DFT results

We ran harmonic transition-state theory on RPBE//rev-vdW-DF2 on Mo(CH2CHCH2)(ads) → Mo(CH2CHCH)(ads) + H(ads) on the Mo(110) surface and found that its log10 of the forward rate constant in s⁻¹ at 200 °C is 5.3, its log10 of the forward rate constant in s⁻¹ at 300 °C is 6.7, its log10 of the forward rate constant in s⁻¹ at 400 °C is 7.7 and its common logarithm of the rate constant of the back reaction in s⁻¹ per site, at 300 °C and unit coverages is 3.6. We ran LC-ωPBE-D3(BJ)/SMD//B3LYP-D4 on water attack facilitated by H2SO4(aq) on the SiN_x model cluster Si(NHSiH3)2F-NHSiH3 with rupture of the Si–N bond (3 extra explicit H2O, [preassociated etchant] = 1 M, associative mechanism) (remark: this method missed its lab check; the change with temperature is unreliable; ωB97M-V's Si-N barriers are far below those from measured etch rates) and found that its log10(k_Eyring/s⁻¹) per bond at 80 °C with 1 mol/L pre-associated etchant is 2.4 and its log10(k_Eyring/s⁻¹) per bond at 160 °C with 1 mol/L pre-associated etchant is 4.1. We ran r²SCAN ΔSCF on r²SCAN+rVV10 geometries on a surface O atom (bonded to H and Si, and to Hf of the adsorbate; donating an H bond to O; level with the adsorbate-free surface's top heavy atom) beside intact adsorbed HfI4 on dimerized Si(100) (2×1) fully covered by OH/H pairs, one per dimer, with the OH groups in line along one side of the row (surface coverage 0.85 nm⁻²) (remark: its lab check passed, but had no case like this) and found that its EB(O 1s) (adsorbate-free surface E_vac = 0, calibrated to one experimental line) is 537.41 eV. When gaseous Ir(NCMe) (name: (acetonitrile)iridium) is calculated with ωB97M-V//ωB97X-D3(BJ) (remark: not checked against measurements), the adiabatic electron affinity (anion is a weakly bound complex of fragments) is 0.79 eV. We ran rev-vdW-DF2//r²SCAN+rVV10 on the reaction O-SiH2(NHtBu)* + NH3 → O-SiH2(NH2)* + tBuNH2 (co-reactant's ligand exchange; following O-H* + SiH2(NHtBu)2 → O-SiH2(NHtBu)* + tBuNH2; the grafted Si is bonded to one O of the surface) on α-cristobalite SiO2(101) with 4.9 Q3 silanols (single Si-OH) per nm² (lateral cell area of 1.63 nm²) (remark: not checked against measurements; the by-product is still bonded) and found that its E(adsorbed products) − E(separated reactants), before desorption is 0.05 eV and its desorption energy of the volatile product is 0.38 eV. We ran HSE06 on r²SCAN geometries on a Ga atom (bonded to 4 O; 3.76 Å from the defect) at an O vacancy (charge 0; the missing O was bonded to 1 Ga and 2 Zn; nearest metals Ga at 1.6 Å, Zn at 1.7 Å, Zn at 2.4 Å, Zn at 2.8 Å and Zn at 2.8 Å) in amorphous Ga-Zn oxide (Ga:Zn = 1:5) (remark: such values missed their lab check; a learned potential made the glass) and found that its NQCC C_Q for Ga-71 is -13.8 MHz. We ran LDA on charge-compensated Al/Ce co-doped polar orthorhombic ZrO2 (Pca2_1) with Al on 6.25% and Ce on 3.12% of cation sites and vacancies on 1.56% of O sites (zero stress, single Zr29Al2CeO63 SQS, single domain, axis 1 ∥ long axis, axis 3 ∥ P (fluorite reference)) (remark: not checked against measurements) and found that its C44 is 77 GPa, its C55 is 66 GPa and its C66 is 106 GPa. When the reaction SiHCl(g) + H* → SiH2Cl* (insertion in a surface bond) at a surface Ge atom next to Ge on Si(001)-2x1:H (lateral cell area of 2.36 nm²) is calculated with r²SCAN+rVV10, the d(Si–Ge) at the TS (bond formed) is 2.73 Å, the d(Si–H) at the TS (bond formed) is 1.50 Å, the TS bond length of the Ge–H bond that is cleaved is 2.25 Å and the lower bound on the magnitude of the imaginary frequency at the transition state is 577 cm-1. When the loosely packed step along the [11-2] direction on the (111) facet of cubic copper (Cu) [Fm-3m, No. 225] (obtained from the unreconstructed stepped (132) surface with single-layer steps and 5.0 Å terraces) is calculated with PBEsol (remark: the same calculation in r2SCAN+rVV10 missed its lab check), the E_step per period along the step is 631 meV and the step formation energy β per unit length is 144.4 meV/Å. When boron trapped by the copper vacancy in tetragonal copper dialuminide (CuAl2) [I4/mcm, No. 140] (B coordinated by 2 Cu and 8 Al, vacancy formation energy included, B from B2H6 releasing H2, removed Cu referenced to elemental Cu) is calculated with RPBE on rescaled r²SCAN geometries (remark: not checked against measurements), the E_sol (no ZPE) is 1.70 eV and the dissolution energy with r2SCAN zero-point correction is 1.32 eV. When the gas-phase dissociative ionization e⁻ + GeH2Et2 → GeHEt2⁺ + H + 2 e⁻ is calculated with ωB97M-V//ωB97X-D3(BJ) (remark: not checked against measurements), the thermochemical threshold at 0 K is 10.09 eV. When substitutional Pt in diamond (carbon) is calculated with DD-RSH-CAM, the dNN(Pt–C) at q = -1 is 1.86 Å, the displacement of Pt from the lattice site in charge state -1 is 0.00 Å, the dNN(Pt–C) at q = -2 is 1.87 Å and the displacement of Pt from the lattice site in charge state -2 is 0.12 Å. When an O vacancy in the near-interface region of crystalline monoclinic HfO2(001) on amorphous SiO2 (6.0 Å into the amorphous SiO2 from interface 1, total charge 0, reaction: Si-Si + a free H atom → Si• + H-Si, or a bridge of H) is calculated with r²SCAN+rVV10 (remark: one path at one site in one model; not checked against measurements), the energy of the initial state relative to the neutral site alone and a free H atom is -0.14 eV, the energy of the transition state relative to the neutral site alone and a free H atom is -0.09 eV and the energy of the final state relative to the neutral site alone and a free H atom is -0.83 eV. We ran HSE06 on r²SCAN geometries on an O atom (bonded to 1 In and 2 Ga; 3.92 Å from the defect) at an O vacancy holding one H (charge -1; as H on metal; the missing O was bonded to 2 In and 1 Zn; nearest metals In at 1.4 Å, In at 2.4 Å, Zn at 2.6 Å, Ga at 3.1 Å and In at 3.7 Å) in a-InGaZnO4 at a low density of 4.75 g/cm³ (remark: such values missed their lab check; a learned potential made the glass; metals trap two of the electrons, and in HSE06 such forms are almost never as stable as charge +1) and found that its ¹⁷O C_Q is 5.71 MHz. We ran r2SCAN on the V adatom on the Al-terminated D0_22-Al3V(101) surface (most stable bulk-truncated termination) (remark: this method missed its lab check on pure metals' adatoms; its lowest form is V on Al's site plus Al adatom; uses lower magnetic states in which it wasn't relaxed; this ideal face wouldn't be stable in equilibrium) and found that its migration barrier along [010] is 1.39 eV, its activation energy Q for [010] diffusion, formation plus migration, at exact stoichiometry and 300 °C is 1.64 eV and its transition-state energy relative to the unreconstructed defect for migration along [010] is 0.89 eV. We ran HSE06 on Hf replacing Zn in wurtzite zinc oxide [P6_3mc, No. 186] (most favourable atomic arrangement for each defect charge) (remark: not checked against measurements) and found that its lowest principal value of the elastic dipole tensor for q = +2, EF = E_VBM (positive = expansive) is 7.7 eV, its elastic dipole P_mid (intermediate eigenvalue, positive for outward expansion of the crystal), charge +2, EF = VBM is 13.0 eV and its maximum eigenvalue of the elastic dipole tensor Pij for q = +2 and EF = E_VBM (positive = expansive) is 13.0 eV. We ran r²SCAN+rVV10//rev-vdW-DF2 on Ir(211) with adsorbed O3 (remark: the same calculation in rev-vdW-DF2 missed its lab check; a stray imaginary mode, so a lower structure may lie near; some starts fell apart, so it may be short-lived) and found that its binding energy to the surface (negative if bound) is -3.92 eV and its formation energy relative to H2O(g) and H2(g) is 5.34 eV. Experiment gives PdCl2 (phase not stated) a formation enthalpy of -172 kJ/mol. When β-palladium(II) chloride [R-3, No. 148] is calculated with optB88-vdW//rev-vdW-DF2 (remark: not checked against measurements; counts from a falsely ferromagnetic state of an element; has imaginary modes), the heat of formation is -0.7 eV atom⁻¹. We ran PBEsol on the O interstitial solute at the 86° (8 -9 1 5)/(4 -3 -1 -15) asymmetric GB in hcp-Ru (rank 1 among 143 sites, lowest MLIP energy first, solute density 0.97 nm⁻²) (remark: not checked against measurements) and found that its solute segregation energy with respect to the most stable solute site in bulk Ru (negative for attraction) is -2.10 eV. When a single Hf-for-Ni substitution 0.5 Å under the mixed Ni–Si termination of NiSi(111) (shortest axis b, longest axis c) is calculated with r²SCAN+rVV10 on rescaled rev-vdW-DF2 geometries (remark: the same calculation in rev-vdW-DF2 missed its lab check on pure metals; metastable, as a structure with a displaced host atom lies lower; reference state: metastable, as a structure with a displaced host atom lies lower), the E_seg (vs. equivalent site 4.0 Å deep, negative when this site is preferred) is -2.00 eV. When the Al(111)/wz-Al0.67Sc0.33N(0001)/Al(111) heterostructure under short-circuit conditions (8 cation planes thick, ordered alloy with zigzag chains of the rarer cation, fcc Al strained to fit the film, abrupt single-domain model, with 1/3 F added for each outermost cation at its top interface, polarized toward the top interface) is calculated with PBEsol on r²SCAN+rVV10 geometries (remark: not checked against measurements; an electrode reconstructed; an electrode reconstructed in the reference capacitor), the top-interface n-type SBH change from its stoichiometric value is -0.41 eV. When the reaction SiH2(NEt2)2 → SiH(NEt2)2* + H* (SiH2(NEt2)2 = bis(diethylamino)silane) at a full inhibitor layer of (dimethylamino)trimethylsilane (bound by SiMe3(NMe2) → SiC5H14N* + ½ H2; 2.0 per nm²) on clean W(110) surface (slab cell with a surface area of 1.48 nm²) is calculated with r²SCAN+rVV10 (remark: not checked against measurements; the inhibitors move aside, over an unknown barrier), the ΔE_rxn (separated reactants → adsorbed products) is -1.70 eV. When the reaction Hf(N(CH3)2)2* → Hf(N(CH3)2)* + N(CH3)2* on Si-terminated HfSi(210) (axes b < c < a) is calculated with RPBE//rev-vdW-DF2 (remark: the saddle has no imaginary mode on a rigid slab), the activation energy (Ea) relative to the adsorbed reactant state is 1.42 eV. When O substituting for Si in an off-center position in tetragonal pentatungsten trisilicide (W5Si3) [I4/mcm, No. 140] (Si-8h site) is calculated with RPBE (remark: not checked against measurements), the formation energy above that of the most favorable O site, at the W-rich extreme where the formation energy of a native defect falls to zero is 0.37 eV, the formation energy above that of the most favorable O site, at the Si-rich extreme where the formation energy of a native defect falls to zero is 1.57 eV and the formation energy above that of the most favorable O site, for chemical potentials at the middle of their allowed range is 0.87 eV.